[r2SCAN+rVV10] tetragonal Sr2Au4GeSb3 (P-4m2): plasma energy ħω_p = 3.28 eV, Fermi velocity vF (rms) = 5.44 ×10⁵ m/s, ρ0 × λ = 28.0 ×10⁻¹⁶ Ω m², ωp,min = 3.16 eV, largest principal value of ωp = 3.34 eV, product of bulk resistivity and mean free path (ρ0λ) along the optimal axis = 26.4 ×10⁻¹⁶ Ω m²
[r2SCAN+rVV10] cubic Cs4CaCd3Cl12 (Im-3m): Bader partial charge averaged over Cs sites = 0.88 e, Bader partial charge averaged over Ca sites = 1.58 e, Bader partial charge averaged over Cd sites = 1.24 e, Bader partial charge averaged over Cl sites = -0.74 e